crystal  space group  case  functional  density of states within about 0.4 eV of the Fermi level [states/eV per atom]
Sr2Ag4Zn3In  C222  Hg substituting for Zn (8-fold site), 1 in 9  GGA-PBEsol  0.475